Computed values

Mo2S5Se3Sn2 (space group No. 8), substitutional P on the S site (P_{S}) (next to 3 Sn), site fraction 1/15 / r2SCAN+rVV10 (remark: doubtful) / net spin moment of the cell 0.333 μB / largest spin moment on one atom 0.160 μB